transition-state theory on r2SCAN+rVV10 gives (ethylcyclopentadienyl)(pyrrolyl)ruthenium adsorbed on a full inhibitor layer of aniline (bound by aniline → C6H6N* + ½ H2; 4.5 per nm²) on bare (100) face of TiN (1.78 nm² cell) (remark: not checked against measurements; its electronic state is in doubt; with estimated vibrations) a lg(k_des/s⁻¹), molecular desorption, T = 150 °C of 11.9.
optB88-vdW//r2SCAN+rVV10 gives the reaction O-H* + HfCpCl3 → O-Hf(C5H5)Cl2* + HCl (HfCpCl3 = trichloro(cyclopentadienyl)hafnium) at a full inhibitor layer of aniline (bound by aniline + OH* → C6H6N* + H2O; 4.2 per nm²), less one molecule per cell, on amorphous HfO2 with 6.7 OH per 100 Å² of surface (1.19 nm² cell) (remark: not checked against measurements; from a constrained structure, not a true saddle; one patch of a glass that a learned potential made; the true top may be higher) a transition-state energy relative to the separated reactants of 0.08 eV, a ΔE‡ (from the adsorbed state) of 1.03 eV and a change in transition-state energy due to the inhibitor (inhibited − uninhibited, most favorable site on each) of 1.27 eV.